Simulation summary

LiVO2 (P4/mmm) by PBEsol (remark: not the ground state) → density 4.626 g/cm³, mean distance to the nearest neighbour 1.928 Å, lattice constant a 2.893 Å, lattice constant c 3.856 Å, mean distance from the V site to its 6 nearest neighbours 2.006 Å [measured: LiVO2 (R-3m): density 4.4 g/cm³]
Na2ReMoO6 (R-3), +1.2% shear deformation between [1-100] and [0001] by PBE → density of states within about 0.2 eV of the Fermi level 0.275 states/eV per atom, energy relative to the unstrained cell 0.487 meV/atom, shear stress 1.275 GPa
silver orthophosphate (C2/c), biaxial ε∥ = +2%, (010) plane by PBE → longest distance from P to its first shell of neighbours 1.570 Å, strain normal to the (010) plane -2.644 %
4H-SiC (P63mc), started as P63mc by revTPSS (remark: doubtful: it includes the strain energy of another functional's geometry) → energy relative to the Imm2 structure -375.6 meV/atom